formula	symmetry	method	remark	relative energy vs. the P3m1 polymorph [meV atom⁻¹]
CSi	P-6m2	DFT-r2SCAN	doubtful: it includes the strain energy of another functional's geometry	1455